2H-WS2 (P63/mmc) with As on 1.56% of the S sites (5.7×10²⁰ cm⁻³), bulk layered crystal, periodic array of neutral dopants, at the undoped r2SCAN+rVV10 lattice, no spin-orbit coupling by r²SCAN on r²SCAN+rVV10 geometries (remark: not checked against measurements) -> Fermi level below the valence band edge (undoped host with as many holes in jellium) 0.356 eV
hexagonal MoS2 (2H, P63/mmc) with 6.25% As occupancy of the S site (2.3×10²¹ As atoms/cm³), layered bulk, neutral dopants in a periodic supercell, undoped r2SCAN+rVV10 lattice parameters, without SOC by HSE06 on r²SCAN+rVV10 geometries (remark: not checked against measurements) -> Fermi level below the valence band edge (undoped host with as many holes in jellium) 0.745 eV